Crystal & Space group & System & Theory & Average Hubbard interaction ⟨U⟩ by the linear-response (LR) method at the r2SCAN level [eV] & Average metal–ligand intersite Hubbard V from linear response (r2SCAN) [eV] \\
\hline
orthorhombic CsRb2VTe4 (cesium rubidium vanadium telluride) & Pnma & element: V & r2SCAN+U+V & 5.15 & 0.19 \\